Crystal & Space group & Theory & Mean density of states in a window of roughly ±0.2 eV centred on EF [states/eV per atom] \\
\hline
Cu2LaPt2 & P4/mmm & HSE06 & 0.297 \\